Calculated properties

| crystal | system | functional | net moment [μB per atom] |
|---|---|---|---|
| (110) fluorite NpO2 surface | 5.6 Å film | r2SCAN | 1.0 |